InGaAlSb3 (space group Cm) (started as Cm (form 2)) was studied in LDA, where its energy difference relative to the monoclinic Cm structure (form 1) equals -5.52 meV per atom.